First-principles data

| Crystal | Theory | Calculated bandgap energy [eV] |
|---|---|---|
| cotunnite-type calcium dihydride | HSEsol | 3.90 |